{"formula": "splitting of RuO(OH)* into co-products RuO* and OH* on the (0001) face of ruthenium", "xc": "rev-vdW-DF2", "d(Ru–O) at the transition state for the bond being cleaved [Å]": 2.83, "imaginary frequency of the transition state (magnitude, rigid slab) [1/cm]": 100, "net adsorbate charge at the transition state from Bader analysis [e]": -0.83, "ZPE correction to Ea,fwd [eV]": -0.03}